DFT results

Within PBEsol, rock-salt NaF (Fm-3m) (-1.6% biaxial strain in the (001) plane) is found to have a lowest ω$_{opt}$(Γ) (< 0 if imaginary) of 225.4 1/cm, a mean electronic dielectric constant ε$_{∞}$ of 1.889, a direction-averaged n(0) of 1.374 and a Δn (n$_{e}$ − n$_{o}$) of 0.004. In experiments on unstrained NaF (Fm-3m), the refractive index is 1.327 (298 K). In experiments on unstrained NaF (rocksalt, Fm-3m), the electronic permittivity is 1.74 (long-wavelength electronic). CBr3F (Pnma) was studied in rVV10, where its lowest ω$_{opt}$(Γ) (< 0 if imaginary) equals 16.47 1/cm. W2Pt4Ni3 (C2/m) was studied in PBEsol, where its lowest ω$_{opt}$(Γ) (< 0 if imaginary) equals 80.08 1/cm. ordered Cd$_{0.6}$Zn$_{0.4}$Se$_{0.8}$Te$_{0.2}$ (R3m) was studied in Stillinger-Weber (force field), where its lowest ω$_{opt}$(Γ) (< 0 if imaginary) equals 36.36 1/cm. AlO$_{6}$ScY$_{2}$ (R$\bar{3}$) (uniaxial strain ε = -0.8% along [0001]) was studied in PBEsol, where its lowest ω$_{opt}$(Γ) (< 0 if imaginary) equals 120.9 1/cm, its mean electronic dielectric constant ε$_{∞}$ equals 4.522, its direction-averaged n(0) equals 2.127 and its Δn (n$_{e}$ − n$_{o}$) equals -0.131. ScCo3B2 (P6/mmm) was studied in PET-OMat-S (machine-learned potential), where its lowest ω$_{opt}$(Γ) (< 0 if imaginary) equals 153.7 1/cm. SrLi2O2 (I41/amd) was studied in MACE-MPA-0 (machine-learned potential), where its lowest ω$_{opt}$(Γ) (< 0 if imaginary) equals -124.5 1/cm. Within rVV10, OS$_{2}$Sc$_{2}$ (P4/nmm) is found to have a lowest ω$_{opt}$(Γ) (< 0 if imaginary) of 27.39 1/cm. Within rigid-ion Morse (force field), CaO$_{4}$SrTi (Cmcm) is found to have a lowest ω$_{opt}$(Γ) (< 0 if imaginary) of -65.90 1/cm. Within PBEsol, Cu$_{2}$NiTi (P4/nmm) is found to have a lowest ω$_{opt}$(Γ) (< 0 if imaginary) of 95.99 1/cm. C$_{7}$H$_{3}$F$_{2}$N (P2$_{1}$/m) (external pressure of 1 GPa) was studied in r²SCAN+D3(BJ), where its lowest ω$_{opt}$(Γ) (< 0 if imaginary) equals 47.42 1/cm. CuAg7 (Fm-3m) was studied in EAM (force field), where its lowest ω$_{opt}$(Γ) (< 0 if imaginary) equals 58.39 1/cm. rhombohedral As (uniaxial strain ε = +2% along [1$\bar{1}$00]) was studied in LDA, where its lowest ω$_{opt}$(Γ) (< 0 if imaginary) equals 140.9 1/cm. Mn4Ni5 (I4/mmm) was studied in PBEsol (remark: not the ground state), where its lowest ω$_{opt}$(Γ) (< 0 if imaginary) equals 162.9 1/cm. Mn$_{5}$W$_{4}$ (P$\bar{3}$m1) was studied in PET-OMat-S (machine-learned potential), where its lowest ω$_{opt}$(Γ) (< 0 if imaginary) equals 90.02 1/cm. Within PET-OMat-S (machine-learned potential), CuNb$_{7}$ (I4/mmm) is found to have a lowest ω$_{opt}$(Γ) (< 0 if imaginary) of 102.8 1/cm. Within rVV10, C$_{26}$H$_{16}$ (P$\bar{1}$) (external pressure of 1 GPa) (remark: doubtful: the cell isn't fully relaxed) is found to have a lowest ω$_{opt}$(Γ) (< 0 if imaginary) of 53.98 1/cm. Within PBEsol, AlCu$_{2}$Ti (P4/mmm) is found to have a lowest ω$_{opt}$(Γ) (< 0 if imaginary) of 145.2 1/cm. PoTi (P6$_{3}$/mmc) was studied in PBEsol, where its lowest ω$_{opt}$(Γ) (< 0 if imaginary) equals 75.83 1/cm. Within MACE-MPA-0 (machine-learned potential), CdHgMg$_{4}$S$_{6}$ (P2/m) is found to have a lowest ω$_{opt}$(Γ) (< 0 if imaginary) of 36.36 1/cm. Within vdW-DF2, Ca$_{2}$CuLiO$_{4}$ (P4/mmm) is found to have a lowest ω$_{opt}$(Γ) (< 0 if imaginary) of 129.4 1/cm. Within PET-OMAD-S (machine-learned potential), IIn$_{2}$LiTe$_{3}$ (Cm) is found to have a lowest ω$_{opt}$(Γ) (< 0 if imaginary) of 20.02 1/cm. Within PET-OMat-S (machine-learned potential), Si$_{2}$SnZr$_{5}$ (I4/mcm) is found to have a lowest ω$_{opt}$(Γ) (< 0 if imaginary) of 81.91 1/cm. BaCoP$_{2}$Rh (I$\bar{4}$m2) was studied in PET-OMat-S (machine-learned potential), where its lowest ω$_{opt}$(Γ) (< 0 if imaginary) equals 83.47 1/cm.